Task: estimate the BEEF-vdW result for Pb_Mo (site 2 of 3) in cubic Nb9Mo7 in Pm-3m (substituted fraction x = 1/14).
Answer: DOS within ~0.4 eV of EF 0.752 states/eV per atom

Q: What does DFT (LDA) give for monoclinic Ti2TaW2Mo4(100) surface in C2/m (12.7 Å slab)?
A: The work function Φ is 4.07 eV.

Q: What does TM give for cubic MoAl in Fd-3m?
A: The DOS within ~0.2 eV of EF is 0.268 states/eV per atom.

Task: estimate the DFT-r2SCAN result for orthorhombic Ta3V2Re6Si in Cmmm.
Answer: cell volume per atom 15.0 Å3/atom

Q: What does DFT-HSE06 give for the (010) surface of Y3C in Immm (5.0 Å film) (remark: doubtful: it includes the strain energy of another functional's geometry)?
A: The surface energy σ is 0.82 J m⁻².

Q: What does rVV10 give for a two-dimensional (2D) nanosheet of rhombohedral SiP in R-3m (2-layer stack)?
A: The IP is 5.49 eV.

Q: What does PBEsol+D3 give for monoclinic K5H3F2(010) surface in C2/m (7.7 Å slab)?
A: The IP is 3.14 eV.

Q: What does DSH give for monoclinic As4O2SeS3 in Cm?
A: The calculated band gap Eg is 1.95 eV.

Q: What does WC give for Mg2ZnS3 in Cc?
A: The calculated largest energy gap near the Fermi level is 2.710 eV and the calculated energy of the lowest unoccupied state relative to the highest occupied state is 2.710 eV.

Task: estimate the HSE06+D3 result for trigonal HfZrTiSe6 in P312.
Answer: enthalpy of mixing ΔH_mix from the P-31m end members Hf2TiSe6 and Zr2TiSe6 0.344 meV per atom

Task: estimate the DFT-HSE06 result for Cu_i^× in orthorhombic AgCuIn4 in Cccm (36-atom supercell).
Answer: DOS within ~0.4 eV of EF 0.299 states/eV per atom

Task: estimate the DFT-r2SCAN result for Ca_Cu (site 1 of 5) in triclinic Cu2WO4 in P-1 (substituted fraction x = 1/8) (remark: doubtful: the result may have an error that comes from the set-up or the analysis).
Answer: largest single-site spin moment (m_max) 0.269 μB

Task: estimate the DFT-r2SCAN result for Ca2Bi2TeSe3Br2 in Cm.
Answer: effective mass of electrons 0.30 m_0

Task: estimate the DFT-PBEsol result for V_Bi^× (site 1 of 2) in rhombohedral TiBi2FeO6 in R3 (30-atom supercell).
Answer: DOS within ~0.4 eV of EF 0.087 states/eV per atom, spin polarization around the Fermi energy -29.73 %, cell spin magnetic moment 15 μB and largest single-site spin moment (m_max) 3.820 μB

Q: What does DFT-PBEsol give for cubic Ba8As4SeS in F-43m?
A: The heat of formation is -1.28 eV atom⁻¹.

Task: estimate the optB88-vdW result for trigonal YAgSe2 in P-3m1.
Answer: harmonic mean of the directional hole effective masses 0.331 m_0